According to r2SCAN+D3(BJ), a free-standing 2D crystal of Cu2HfSe3 in #11 (2 ML) has an electron affinity of 4.34 eV.